DFT results

| Compound | Space group | System | Functional | Theoretical electronic band gap [eV] |
|---|---|---|---|---|
| orthorhombic Cl2SeSr2 | Ibam, orthorhombic | - | PBE+D3(BJ) | 2.65 |
| orthorhombic N4NbTaV2 | Pmm2, orthorhombic | +3% biaxial strain in the (001) plane | PBE+SOC | 0.00 |